First-principles data

Task: estimate the r2SCAN+rVV10 result for BN (P-6m2, no. 187).
Answer: energy relative to the P63/mmc structure -0.52 meV/atom